Formula  Symmetry  Functional  Result
La2GaBi4  P-4m2  r2SCAN+rVV10  Fermi-level density of states g(EF) in the presence of SOC 0.32 per eV per atom
Li3SmSb2  P-3m1  r²SCAN  Fermi-level density of states g(EF) in the presence of SOC 0.03 per eV per atom
Fe2RuPt9  P4/mmm  r²SCAN  Fermi-level density of states g(EF) in the presence of SOC 0.76 per eV per atom; cohesive energy per atom with spin-orbit coupling (SOC) 5.31 eV atom⁻¹
Ag7Au3Al  P3m1  r²SCAN  Fermi-level density of states g(EF) in the presence of SOC 0.31 per eV per atom
CsAmTe2  R-3m  r2SCAN+rVV10  Fermi-level density of states g(EF) in the presence of SOC 0.80 per eV per atom
MgSn3  Pm-3m  r²SCAN  Fermi-level density of states g(EF) in the presence of SOC 0.34 per eV per atom
Ca2Ag3Au2  C2/m  r²SCAN  Fermi-level density of states g(EF) in the presence of SOC 0.33 per eV per atom
Hf2Al3Ge2  C2/m  r²SCAN  Fermi-level density of states g(EF) in the presence of SOC 0.38 per eV per atom
YRhBi  F-43m  r²SCAN  Fermi-level density of states g(EF) in the presence of SOC 0.93 per eV per atom
MgAgSb  Pnma  r²SCAN  Fermi-level density of states g(EF) in the presence of SOC 0.07 per eV per atom
Zr5CuBi3  P6_3/mcm  r²SCAN  Fermi-level density of states g(EF) in the presence of SOC 0.51 per eV per atom
BiPaV2O8  I-4m2  r²SCAN  Fermi-level density of states g(EF) in the presence of SOC 0.12 per eV per atom